Relaxed structures from a DFT study of Ta at the Σ7 (111) twist grain boundary in fcc Cu

They can include metastable forms and reference structures, such as a clean host or a free molecule. Learned potentials proposed many of the starting structures, and made any amorphous part.

A periodic cell (Cu272Ta), relaxed in r2SCAN with the first 42 atoms held:
273
Lattice="10.0342 5.7932 0 -10.0342 5.7932 0 0.9193 1.8469 27.0566" pbc="T T T"
Cu -2.649 2.04 0.041
Cu -4.966 2.892 0.038
Cu 1.723 2.892 0.038
Cu -0.711 3.716 0.015
Cu 5.978 3.716 0.015
Cu -7.898 6.226 0.034
Cu -1.209 6.226 0.034
Cu 5.481 6.226 0.034
Cu -5.994 7.833 0.041
Cu 0.696 7.833 0.041
Cu -1.621 8.685 0.038
Cu 2.634 9.509 0.015
Cu -0.296 1.278 0.087
Cu -3.052 4.601 0.088
Cu 3.637 4.601 0.088
Cu -5.489 5.315 0.107
Cu 1.201 5.315 0.107
Cu 7.89 5.315 0.107
Cu -3.64 7.071 0.087
Cu 3.049 7.071 0.087
Cu 0.293 10.394 0.088
Cu 1.228 2.668 24.914
Cu -2.705 5.989 24.91
Cu 3.984 5.988 24.91
Cu -4.551 7.746 24.891
Cu 2.138 7.746 24.891
Cu 8.828 7.746 24.891
Cu -2.117 8.461 24.914
Cu 4.572 8.461 24.914
Cu 0.64 11.782 24.91
Cu 3.565 3.552 24.982
Cu -0.69 4.374 24.962
Cu -5.063 5.232 24.956
Cu 1.626 5.232 24.956
Cu -6.964 6.836 24.963
Cu -0.274 6.836 24.963
Cu 6.415 6.836 24.963
Cu 0.22 9.345 24.982
Cu 6.91 9.345 24.982
Cu -4.034 10.167 24.962
Cu 2.655 10.167 24.962
Cu -1.718 11.024 24.956
Cu 2.635 1.786 2.118
Cu 0.253 2.631 2.109
Cu -2.136 3.434 2.106
Cu 4.552 3.434 2.108
Cu -4.518 4.265 2.13
Cu 2.17 4.264 2.133
Cu -6.938 5.097 2.113
Cu -0.247 5.095 2.115
Cu 6.439 5.096 2.113
Cu -9.314 5.943 2.129
Cu -2.623 5.941 2.127
Cu 4.065 5.941 2.129
Cu -5.019 6.75 2.131
Cu 1.669 6.749 2.13
Cu 8.359 6.749 2.131
Cu -0.71 7.579 2.116
Cu 5.98 7.577 2.115
Cu -3.092 8.423 2.108
Cu 3.596 8.425 2.106
Cu 1.209 9.228 2.107
Cu -1.175 10.058 2.131
Cu 1.202 1.515 4.181
Cu -1.184 2.336 4.177
Cu -3.572 3.157 4.175
Cu 3.117 3.159 4.183
Cu -5.961 3.995 4.174
Cu 0.726 3.993 4.182
Cu -1.666 4.816 4.176
Cu 5.02 4.816 4.178
Cu -4.052 5.647 4.185
Cu 2.636 5.647 4.186
Cu 9.326 5.647 4.185
Cu -6.445 6.473 4.181
Cu 0.244 6.472 4.18
Cu 6.933 6.47 4.18
Cu -2.142 7.306 4.176
Cu 4.545 7.31 4.174
Cu -4.528 8.13 4.176
Cu 2.161 8.13 4.176
Cu -0.226 8.954 4.177
Cu -2.621 9.787 4.176
Cu 1.677 10.613 4.176
Cu -0.231 1.23 6.242
Cu 1.68 2.884 6.247
Cu -0.709 3.712 6.242
Cu -3.099 4.531 6.229
Cu 3.588 4.537 6.245
Cu -5.483 5.37 6.242
Cu 1.202 5.367 6.245
Cu 7.891 5.368 6.24
Cu -7.876 6.197 6.241
Cu -1.187 6.193 6.235
Cu 5.495 6.198 6.228
Cu -3.575 7.024 6.238
Cu 3.113 7.025 6.243
Cu -5.963 7.85 6.245
Cu 0.726 7.85 6.238
Cu 7.414 7.846 6.24
Cu -1.665 8.678 6.234
Cu 5.024 8.678 6.24
Cu -4.056 9.506 6.238
Cu 2.641 9.511 6.228
Cu 0.247 10.333 6.237
Cu 0.242 2.605 8.308
Cu -2.146 3.424 8.3
Cu 4.547 3.435 8.312
Cu -4.529 4.255 8.3
Cu 2.153 4.256 8.308
Cu -6.91 5.097 8.297
Cu -0.23 5.091 8.306
Cu 6.45 5.101 8.283
Cu -2.624 5.902 8.276
Cu 4.063 5.917 8.297
Cu 1.679 6.749 8.31
Cu 8.371 6.74 8.307
Cu -5 6.75 8.312
Cu -7.395 7.572 8.308
Cu -0.707 7.568 8.291
Cu 5.976 7.568 8.3
Cu -3.103 8.401 8.294
Cu 3.586 8.407 8.3
Cu 1.214 9.23 8.284
Cu -1.186 10.051 8.292
Cu 0.725 11.708 8.3
Cu -1.662 4.791 10.34
Cu -2.152 7.275 10.327
Cu 4.529 7.303 10.349
Cu -0.211 8.942 10.344
Cu -2.638 9.792 10.341
Cu 1.712 10.615 10.341
Cu 1.192 1.502 10.356
Cu -1.196 2.324 10.38
Cu -3.586 3.135 10.374
Cu 3.107 3.141 10.377
Cu 0.72 3.983 10.374
Cu 5.021 4.825 10.355
Cu -4.051 5.614 10.353
Cu 2.629 5.625 10.356
Cu -6.415 6.474 10.372
Cu 0.263 6.473 10.381
Cu 6.939 6.475 10.367
Cu -4.527 8.134 10.397
Cu 2.16 8.133 10.38
Cu 4.075 9.781 10.366
Cu -0.713 11.41 10.362
Cu -3.051 4.487 12.405
Cu 3.603 4.505 12.399
Cu -1.19 6.156 12.364
Cu -7.838 6.271 12.385
Cu 5.495 6.265 12.388
Cu -3.649 6.93 12.414
Cu 3.086 6.95 12.401
Cu 9.771 6.961 12.401
Cu 0.372 10.329 12.383
Cu 1.635 2.879 12.454
Cu -0.682 3.683 12.45
Cu -5.492 5.324 12.456
Cu 1.208 5.335 12.468
Cu 7.884 5.408 12.466
Cu 0.754 7.828 12.504
Cu -5.958 7.868 12.482
Cu 7.407 7.873 12.481
Ta -1.692 8.683 12.515
Cu 4.977 8.675 12.453
Cu 2.664 9.505 12.454
Cu -4.084 9.584 12.471
Cu 0.26 1.627 14.649
Cu 2.623 2.385 14.599
Cu -1.743 3.261 14.592
Cu 0.685 4.068 14.572
Cu 3.034 4.948 14.639
Cu -3.663 4.964 14.634
Cu -5.512 6.577 14.587
Cu 1.201 6.565 14.61
Cu 7.873 6.595 14.609
Cu 3.616 7.432 14.643
Cu 5.976 8.196 14.6
Cu -5.098 9.045 14.604
Cu 1.616 9.034 14.607
Cu -2.684 9.896 14.635
Cu 4.034 9.868 14.573
Cu -0.347 10.702 14.607
Cu -1.238 5.689 14.665
Cu 5.454 5.688 14.672
Cu -3.075 7.449 14.659
Cu -0.672 8.151 14.738
Cu 2.093 11.459 14.654
Cu -0.273 2.993 16.67
Cu 2.117 3.796 16.666
Cu -2.193 4.628 16.694
Cu 4.505 4.626 16.699
Cu -6.471 5.457 16.669
Cu 0.226 5.46 16.678
Cu 6.909 5.476 16.708
Cu -4.095 6.298 16.694
Cu 2.614 6.299 16.693
Cu 9.294 6.296 16.684
Cu -8.385 7.108 16.689
Cu -1.701 7.103 16.735
Cu 5.002 7.119 16.696
Cu -6.002 7.937 16.678
Cu 0.723 7.933 16.742
Cu 7.383 7.946 16.685
Cu -3.623 8.785 16.699
Cu 3.079 8.787 16.677
Cu -1.23 9.596 16.706
Cu 5.463 9.595 16.667
Cu 1.148 10.418 16.691
Cu 1.167 2.707 18.738
Cu 3.555 3.53 18.749
Cu -0.742 4.362 18.746
Cu -5.046 5.185 18.747
Cu 1.654 5.188 18.746
Cu -6.954 6.84 18.745
Cu 8.815 7.677 18.745
Cu 4.515 8.502 18.745
Cu 2.602 10.155 18.747
Cu -3.135 3.532 18.751
Cu 5.95 4.365 18.759
Cu -2.661 6.011 18.763
Cu 4.041 6.016 18.755
Cu -0.261 6.838 18.766
Cu 6.427 6.851 18.764
Cu -4.568 7.673 18.751
Cu 2.142 7.672 18.77
Cu -2.179 8.501 18.765
Cu 0.212 9.324 18.766
Cu -1.693 10.987 18.757
Cu 0.691 11.809 18.753
Cu -1.698 3.26 20.815
Cu 0.697 4.091 20.808
Cu -3.61 4.914 20.818
Cu 3.085 4.914 20.819
Cu -1.221 5.738 20.818
Cu 5.471 5.74 20.818
Cu -5.525 6.572 20.809
Cu 1.169 6.572 20.815
Cu 7.859 6.576 20.814
Cu -3.133 7.399 20.814
Cu 3.566 7.398 20.817
Cu 10.248 7.401 20.804
Cu -7.436 8.227 20.812
Cu -0.745 8.226 20.827
Cu 5.943 8.231 20.821
Cu -5.042 9.051 20.816
Cu 1.648 9.052 20.82
Cu -2.647 9.887 20.82
Cu 4.039 9.883 20.813
Cu -0.26 10.709 20.822
Cu 2.125 11.532 20.814
Cu -0.247 2.997 22.862
Cu 2.135 3.825 22.889
Cu -2.166 4.63 22.888
Cu 4.526 4.629 22.889
Cu 0.216 5.473 22.877
Cu 6.906 5.476 22.88
Cu -4.094 6.304 22.866
Cu 2.597 6.304 22.866
Cu -8.387 7.114 22.867
Cu -1.698 7.112 22.872
Cu 4.995 7.113 22.873
Cu -6.011 7.957 22.881
Cu 0.681 7.956 22.887
Cu 7.369 7.958 22.883
Cu -3.592 8.79 22.867
Cu 3.098 8.79 22.866
Cu -1.209 9.62 22.894
Cu 5.479 9.621 22.893
Cu 1.181 10.423 22.89
Cu 3.561 11.268 22.877
Cu -0.746 12.099 22.866

A periodic cell (Cu272Ta), relaxed in r2SCAN with the first 42 atoms held:
273
Lattice="10.0342 5.7932 0 -10.0342 5.7932 0 0.9193 1.8469 27.0566" pbc="T T T"
Cu -2.649 2.04 0.041
Cu -4.966 2.892 0.038
Cu 1.723 2.892 0.038
Cu -0.711 3.716 0.015
Cu 5.978 3.716 0.015
Cu -7.898 6.226 0.034
Cu -1.209 6.226 0.034
Cu 5.481 6.226 0.034
Cu -5.994 7.833 0.041
Cu 0.696 7.833 0.041
Cu -1.621 8.685 0.038
Cu 2.634 9.509 0.015
Cu -0.296 1.278 0.087
Cu -3.052 4.601 0.088
Cu 3.637 4.601 0.088
Cu -5.489 5.315 0.107
Cu 1.201 5.315 0.107
Cu 7.89 5.315 0.107
Cu -3.64 7.071 0.087
Cu 3.049 7.071 0.087
Cu 0.293 10.394 0.088
Cu 1.228 2.668 24.914
Cu -2.705 5.989 24.91
Cu 3.984 5.988 24.91
Cu -4.551 7.746 24.891
Cu 2.138 7.746 24.891
Cu 8.828 7.746 24.891
Cu -2.117 8.461 24.914
Cu 4.572 8.461 24.914
Cu 0.64 11.782 24.91
Cu 3.565 3.552 24.982
Cu -0.69 4.374 24.962
Cu -5.063 5.232 24.956
Cu 1.626 5.232 24.956
Cu -6.964 6.836 24.963
Cu -0.274 6.836 24.963
Cu 6.415 6.836 24.963
Cu 0.22 9.345 24.982
Cu 6.91 9.345 24.982
Cu -4.034 10.167 24.962
Cu 2.655 10.167 24.962
Cu -1.718 11.024 24.956
Cu 2.631 1.786 2.117
Cu 0.25 2.63 2.11
Cu -2.139 3.434 2.106
Cu 4.551 3.434 2.106
Cu -4.521 4.265 2.13
Cu 2.168 4.263 2.13
Cu -6.94 5.096 2.111
Cu -0.252 5.098 2.11
Cu 6.439 5.097 2.113
Cu -9.316 5.941 2.129
Cu -2.625 5.943 2.128
Cu 4.064 5.942 2.128
Cu -5.022 6.75 2.13
Cu 1.669 6.75 2.129
Cu 8.357 6.749 2.132
Cu -0.712 7.58 2.118
Cu 5.979 7.578 2.12
Cu -3.095 8.426 2.11
Cu 3.596 8.423 2.109
Cu 1.207 9.228 2.106
Cu -1.176 10.058 2.132
Cu 1.197 1.513 4.179
Cu -1.188 2.337 4.177
Cu -3.575 3.161 4.18
Cu 3.114 3.16 4.18
Cu -5.968 3.994 4.176
Cu 0.718 3.997 4.173
Cu -1.672 4.818 4.175
Cu 5.018 4.818 4.176
Cu -4.057 5.648 4.182
Cu 2.632 5.643 4.181
Cu 9.321 5.646 4.189
Cu -6.45 6.472 4.177
Cu 0.243 6.472 4.176
Cu 6.931 6.471 4.184
Cu -2.146 7.31 4.179
Cu 4.545 7.306 4.18
Cu -4.532 8.131 4.176
Cu 2.158 8.13 4.176
Cu -0.229 8.955 4.18
Cu -2.624 9.789 4.181
Cu 1.674 10.611 4.175
Cu -0.238 1.231 6.243
Cu 1.668 2.89 6.229
Cu -0.72 3.716 6.239
Cu -3.104 4.54 6.238
Cu 3.585 4.537 6.242
Cu -5.492 5.368 6.236
Cu 1.198 5.368 6.243
Cu 7.888 5.368 6.25
Cu -7.884 6.196 6.235
Cu -1.187 6.199 6.226
Cu 5.498 6.194 6.242
Cu -3.58 7.027 6.236
Cu 3.109 7.017 6.23
Cu 0.723 7.85 6.241
Cu 7.408 7.849 6.245
Cu -5.971 7.85 6.237
Cu -1.669 8.681 6.244
Cu 5.02 8.677 6.24
Cu -4.06 9.507 6.241
Cu 2.63 9.506 6.236
Cu 0.242 10.332 6.243
Cu 0.226 2.615 8.297
Cu -2.16 3.436 8.311
Cu 4.537 3.428 8.308
Cu -4.538 4.256 8.295
Cu 2.148 4.255 8.302
Cu -6.926 5.091 8.29
Cu -0.235 5.096 8.297
Cu 6.457 5.088 8.306
Cu -2.615 5.921 8.276
Cu 4.063 5.91 8.296
Cu -5.013 6.749 8.291
Cu 1.68 6.743 8.304
Cu 8.363 6.747 8.311
Cu -7.416 7.582 8.281
Cu -0.709 7.574 8.3
Cu 5.971 7.57 8.311
Cu -3.108 8.403 8.306
Cu 3.577 8.387 8.283
Cu 1.198 9.227 8.307
Cu -1.19 10.053 8.31
Cu 0.719 11.711 8.3
Cu 1.163 1.525 10.337
Cu -1.654 4.819 10.348
Cu -4.042 5.636 10.328
Cu -6.458 6.486 10.335
Cu -2.142 7.305 10.34
Cu 4.055 9.752 10.34
Cu -1.214 2.344 10.38
Cu -3.601 3.148 10.396
Cu 3.092 3.146 10.379
Cu 0.712 3.991 10.366
Cu 5.028 4.803 10.352
Cu 2.63 5.617 10.355
Cu 0.262 6.469 10.368
Cu 6.944 6.469 10.373
Cu 4.524 7.282 10.354
Cu -4.552 8.124 10.387
Cu 2.143 8.116 10.375
Cu -0.237 8.938 10.377
Cu -2.626 9.777 10.373
Cu 1.688 10.603 10.359
Cu -0.712 11.421 10.362
Cu -0.671 3.714 12.449
Cu -3.003 4.491 12.414
Cu 3.644 4.522 12.402
Cu -1.178 6.239 12.381
Cu 5.506 6.2 12.376
Cu -7.954 6.284 12.356
Cu -3.552 7.003 12.388
Cu 3.049 6.953 12.41
Cu 9.707 6.986 12.404
Cu 0.295 10.299 12.406
Cu 1.637 2.892 12.457
Ta -5.495 5.348 12.508
Cu 1.212 5.337 12.458
Cu 7.901 5.34 12.461
Cu 0.695 7.834 12.481
Cu 7.381 7.847 12.484
Cu -5.976 7.891 12.507
Cu 4.947 8.598 12.476
Cu -1.685 8.698 12.453
Cu -4.027 9.512 12.458
Cu 2.607 9.469 12.464
Cu 0.291 1.625 14.636
Cu 2.636 2.412 14.616
Cu -1.735 3.244 14.587
Cu 0.691 4.071 14.572
Cu 3.03 4.953 14.637
Cu 1.177 6.572 14.592
Cu 7.887 6.577 14.592
Cu -0.716 8.182 14.604
Cu 5.98 8.179 14.615
Cu 1.595 9.032 14.611
Cu -5.077 9.067 14.606
Cu -2.641 9.866 14.573
Cu -0.294 10.75 14.642
Cu 2.178 11.46 14.627
Cu -3.677 4.944 14.652
Cu -1.238 5.666 14.661
Cu 5.468 5.682 14.664
Cu -5.488 6.635 14.7
Cu -3.075 7.424 14.651
Cu 3.605 7.409 14.66
Cu 4.027 9.813 14.656
Cu -0.261 2.986 16.665
Cu 2.12 3.8 16.673
Cu -2.177 4.62 16.701
Cu 4.505 4.636 16.7
Cu -6.456 5.456 16.708
Cu 0.227 5.456 16.674
Cu 6.925 5.46 16.675
Cu -4.068 6.299 16.722
Cu 2.603 6.296 16.693
Cu 9.308 6.299 16.685
Cu -8.367 7.105 16.688
Cu -1.683 7.109 16.695
Cu 5.004 7.115 16.701
Cu 0.694 7.938 16.687
Cu 7.393 7.939 16.68
Cu -5.995 7.968 16.729
Cu -3.61 8.787 16.673
Cu 3.068 8.764 16.715
Cu -1.217 9.591 16.667
Cu 5.475 9.585 16.702
Cu 1.171 10.423 16.689
Cu 1.175 2.705 18.743
Cu -0.728 4.357 18.749
Cu 5.954 4.364 18.747
Cu 1.654 5.188 18.746
Cu 8.825 7.672 18.741
Cu -2.169 8.501 18.743
Cu 0.216 9.323 18.75
Cu -1.686 10.981 18.74
Cu -3.123 3.527 18.758
Cu 3.557 3.543 18.769
Cu -5.03 5.188 18.764
Cu -2.64 6.011 18.761
Cu 4.041 6.018 18.757
Cu -6.946 6.843 18.761
Cu -0.257 6.839 18.751
Cu 6.435 6.841 18.751
Cu -4.555 7.678 18.759
Cu 2.124 7.667 18.764
Cu 4.518 8.499 18.76
Cu 2.608 10.155 18.759
Cu 0.7 11.807 18.752
Cu -1.691 3.256 20.813
Cu 0.703 4.091 20.813
Cu -3.6 4.914 20.824
Cu 3.086 4.92 20.825
Cu -1.213 5.736 20.815
Cu 5.475 5.74 20.817
Cu -5.518 6.575 20.82
Cu 1.168 6.57 20.818
Cu 7.862 6.572 20.809
Cu -3.124 7.398 20.809
Cu 3.562 7.399 20.813
Cu 10.253 7.398 20.806
Cu -7.431 8.227 20.82
Cu -0.742 8.225 20.817
Cu 5.949 8.227 20.82
Cu -5.038 9.054 20.817
Cu 1.649 9.052 20.817
Cu -2.644 9.886 20.808
Cu 4.044 9.886 20.821
Cu -0.258 10.707 20.814
Cu 2.129 11.532 20.82
Cu -0.245 2.996 22.862
Cu 2.137 3.827 22.892
Cu -2.162 4.628 22.887
Cu 4.527 4.63 22.889
Cu 0.217 5.473 22.881
Cu 6.909 5.475 22.878
Cu -4.09 6.304 22.868
Cu 2.598 6.306 22.869
Cu -8.386 7.113 22.871
Cu -1.695 7.112 22.87
Cu 4.994 7.114 22.871
Cu -6.008 7.958 22.886
Cu 0.68 7.957 22.884
Cu 7.371 7.956 22.882
Cu -3.589 8.79 22.862
Cu 3.098 8.789 22.866
Cu -1.209 9.619 22.889
Cu 5.482 9.619 22.893
Cu 1.18 10.423 22.887
Cu 3.562 11.269 22.883
Cu -0.746 12.097 22.864

A periodic cell (Cu272Ta), relaxed in r2SCAN with the first 42 atoms held:
273
Lattice="10.0342 5.7932 0 -10.0342 5.7932 0 0.9193 1.8469 27.0566" pbc="T T T"
Cu -2.649 2.04 0.041
Cu -4.966 2.892 0.038
Cu 1.723 2.892 0.038
Cu -0.711 3.716 0.015
Cu 5.978 3.716 0.015
Cu -7.898 6.226 0.034
Cu -1.209 6.226 0.034
Cu 5.481 6.226 0.034
Cu -5.994 7.833 0.041
Cu 0.696 7.833 0.041
Cu -1.621 8.685 0.038
Cu 2.634 9.509 0.015
Cu -0.296 1.278 0.087
Cu -3.052 4.601 0.088
Cu 3.637 4.601 0.088
Cu -5.489 5.315 0.107
Cu 1.201 5.315 0.107
Cu 7.89 5.315 0.107
Cu -3.64 7.071 0.087
Cu 3.049 7.071 0.087
Cu 0.293 10.394 0.088
Cu 1.228 2.668 24.914
Cu -2.705 5.989 24.91
Cu 3.984 5.988 24.91
Cu -4.551 7.746 24.891
Cu 2.138 7.746 24.891
Cu 8.828 7.746 24.891
Cu -2.117 8.461 24.914
Cu 4.572 8.461 24.914
Cu 0.64 11.782 24.91
Cu 3.565 3.552 24.982
Cu -0.69 4.374 24.962
Cu -5.063 5.232 24.956
Cu 1.626 5.232 24.956
Cu -6.964 6.836 24.963
Cu -0.274 6.836 24.963
Cu 6.415 6.836 24.963
Cu 0.22 9.345 24.982
Cu 6.91 9.345 24.982
Cu -4.034 10.167 24.962
Cu 2.655 10.167 24.962
Cu -1.718 11.024 24.956
Cu 2.634 1.785 2.118
Cu 0.251 2.63 2.111
Cu -2.136 3.433 2.106
Cu 4.551 3.433 2.107
Cu -4.52 4.264 2.132
Cu 2.169 4.263 2.133
Cu -6.939 5.096 2.113
Cu -0.248 5.095 2.114
Cu 6.439 5.096 2.111
Cu -9.314 5.941 2.128
Cu -2.624 5.94 2.127
Cu 4.064 5.941 2.128
Cu -5.02 6.749 2.132
Cu 1.669 6.749 2.13
Cu 8.358 6.749 2.131
Cu -0.712 7.578 2.116
Cu 5.978 7.578 2.117
Cu -3.094 8.423 2.11
Cu 3.596 8.425 2.106
Cu 1.208 9.227 2.106
Cu -1.176 10.058 2.131
Cu 1.201 1.512 4.181
Cu -1.185 2.335 4.179
Cu -3.571 3.159 4.178
Cu 3.116 3.158 4.182
Cu -5.966 3.994 4.178
Cu 0.724 3.992 4.182
Cu -1.669 4.815 4.176
Cu 5.019 4.816 4.175
Cu -4.053 5.645 4.186
Cu 2.633 5.646 4.185
Cu 9.324 5.647 4.185
Cu -6.447 6.471 4.182
Cu 0.242 6.471 4.178
Cu 6.931 6.47 4.179
Cu -2.144 7.305 4.177
Cu 4.544 7.308 4.175
Cu -4.531 8.128 4.179
Cu 2.16 8.13 4.175
Cu -0.228 8.954 4.176
Cu -2.623 9.788 4.175
Cu 1.676 10.611 4.176
Cu -0.233 1.229 6.245
Cu 1.678 2.882 6.246
Cu -0.712 3.709 6.243
Cu -3.099 4.533 6.242
Cu 3.587 4.537 6.241
Cu -5.488 5.367 6.244
Cu 1.199 5.366 6.242
Cu 7.889 5.367 6.239
Cu -7.879 6.194 6.242
Cu -1.19 6.191 6.235
Cu 5.494 6.199 6.23
Cu -3.578 7.02 6.24
Cu 3.111 7.024 6.238
Cu -5.968 7.847 6.246
Cu 0.723 7.849 6.234
Cu 7.412 7.845 6.242
Cu -1.668 8.677 6.231
Cu 5.026 8.678 6.236
Cu -4.059 9.506 6.236
Cu 2.633 9.508 6.237
Cu 0.244 10.332 6.237
Cu 0.239 2.603 8.311
Cu -2.146 3.423 8.31
Cu 4.54 3.432 8.307
Cu -4.532 4.254 8.305
Cu 2.153 4.253 8.306
Cu -6.92 5.09 8.303
Cu -0.233 5.083 8.3
Cu 6.446 5.101 8.281
Cu -2.624 5.904 8.292
Cu 4.063 5.917 8.297
Cu -5.01 6.741 8.31
Cu 1.679 6.744 8.295
Cu 8.37 6.741 8.309
Cu -7.401 7.565 8.311
Cu -0.712 7.566 8.287
Cu 5.978 7.571 8.305
Cu -3.109 8.398 8.289
Cu 3.592 8.404 8.289
Cu 1.199 9.226 8.296
Cu -1.191 10.05 8.291
Cu 0.721 11.706 8.299
Cu 0.26 6.457 10.349
Cu -2.161 7.282 10.319
Cu 2.168 8.126 10.344
Cu -0.237 8.932 10.345
Cu -2.648 9.798 10.311
Cu 1.185 1.497 10.361
Cu -1.194 2.327 10.389
Cu -3.58 3.143 10.383
Cu 3.102 3.137 10.381
Cu 0.72 3.977 10.375
Cu -1.655 4.806 10.361
Cu 5.021 4.82 10.353
Cu -4.052 5.618 10.361
Cu 2.632 5.624 10.355
Cu -6.431 6.464 10.377
Cu 6.947 6.472 10.37
Cu 4.538 7.303 10.353
Cu -4.54 8.127 10.379
Cu 4.069 9.779 10.364
Cu 1.68 10.601 10.36
Cu -0.707 11.408 10.364
Cu -1.774 8.691 12.32
Cu -3.028 4.5 12.414
Cu 3.639 4.492 12.408
Cu 1.226 5.329 12.446
Cu 7.893 5.345 12.443
Cu -7.887 6.232 12.382
Cu -1.17 6.273 12.391
Cu 5.502 6.251 12.388
Cu 9.756 6.942 12.415
Cu -3.618 6.962 12.399
Cu 3.083 6.963 12.394
Cu 0.768 7.83 12.406
Cu -4.058 9.533 12.434
Cu 2.671 9.525 12.431
Cu 0.278 10.237 12.44
Cu 1.627 2.868 12.456
Cu -0.686 3.727 12.46
Cu -5.466 5.341 12.456
Cu -5.974 7.841 12.478
Cu 7.413 7.85 12.478
Cu 4.986 8.679 12.455
Ta -0.712 8.208 14.533
Cu -2.691 9.884 14.547
Cu 0.272 1.681 14.644
Cu 2.633 2.395 14.599
Cu -1.738 3.22 14.595
Cu 0.707 4.092 14.568
Cu -3.656 4.94 14.645
Cu -5.536 6.563 14.592
Cu 1.261 6.569 14.568
Cu 7.861 6.574 14.591
Cu 3.634 7.433 14.642
Cu 5.981 8.187 14.603
Cu -5.083 9.033 14.583
Cu 1.685 9.062 14.586
Cu 4.066 9.875 14.569
Cu 3.065 4.923 14.65
Cu -1.241 5.628 14.665
Cu 5.441 5.688 14.668
Cu -3.144 7.387 14.662
Cu -0.305 10.82 14.659
Cu 2.113 11.482 14.667
Cu -0.268 3.01 16.672
Cu 2.122 3.8 16.671
Cu -2.194 4.621 16.707
Cu 4.511 4.623 16.7
Cu -6.465 5.455 16.678
Cu 0.233 5.473 16.663
Cu 6.919 5.47 16.677
Cu -4.095 6.289 16.704
Cu 2.623 6.3 16.69
Cu 9.294 6.326 16.703
Cu -8.381 7.116 16.693
Cu -1.704 7.103 16.721
Cu 5.01 7.112 16.701
Cu -5.993 7.94 16.678
Cu 0.717 7.938 16.708
Cu 7.384 7.948 16.686
Cu -3.609 8.791 16.666
Cu 3.089 8.783 16.68
Cu -1.23 9.62 16.702
Cu 5.463 9.586 16.677
Cu 1.158 10.416 16.693
Cu 1.171 2.714 18.741
Cu 3.559 3.529 18.747
Cu -0.736 4.372 18.746
Cu 5.957 4.364 18.746
Cu 1.656 5.194 18.742
Cu -6.951 6.843 18.746
Cu -4.561 7.677 18.744
Cu 4.516 8.498 18.75
Cu 2.604 10.156 18.748
Cu -3.135 3.533 18.758
Cu -5.041 5.187 18.751
Cu -2.659 6.008 18.776
Cu 4.043 6.015 18.755
Cu -0.259 6.844 18.76
Cu 6.435 6.845 18.753
Cu 2.141 7.675 18.766
Cu 8.819 7.688 18.752
Cu -2.176 8.504 18.757
Cu 0.213 9.327 18.762
Cu -1.693 10.999 18.767
Cu 0.694 11.812 18.752
Cu -1.695 3.264 20.816
Cu 0.699 4.094 20.81
Cu -3.609 4.912 20.83
Cu 3.086 4.914 20.815
Cu -1.218 5.741 20.819
Cu 5.473 5.741 20.814
Cu -5.522 6.575 20.81
Cu 1.17 6.574 20.813
Cu 7.859 6.583 20.822
Cu -3.131 7.401 20.811
Cu 3.566 7.397 20.819
Cu 10.251 7.402 20.806
Cu -7.433 8.228 20.812
Cu -0.744 8.229 20.823
Cu 5.946 8.228 20.817
Cu -5.04 9.054 20.812
Cu 1.649 9.053 20.818
Cu -2.646 9.888 20.815
Cu 4.042 9.885 20.813
Cu -0.258 10.711 20.821
Cu 2.128 11.534 20.815
Cu -0.246 2.997 22.864
Cu 2.136 3.826 22.888
Cu -2.164 4.631 22.888
Cu 4.526 4.63 22.887
Cu 0.218 5.475 22.879
Cu 6.907 5.476 22.878
Cu -4.093 6.305 22.866
Cu 2.598 6.303 22.864
Cu -8.385 7.115 22.868
Cu -1.697 7.114 22.872
Cu 4.996 7.113 22.874
Cu -6.01 7.959 22.881
Cu 0.68 7.957 22.886
Cu 7.369 7.961 22.886
Cu -3.591 8.79 22.864
Cu 3.097 8.79 22.864
Cu -1.209 9.621 22.892
Cu 5.478 9.618 22.895
Cu 1.181 10.424 22.888
Cu 3.562 11.268 22.879
Cu -0.745 12.099 22.866
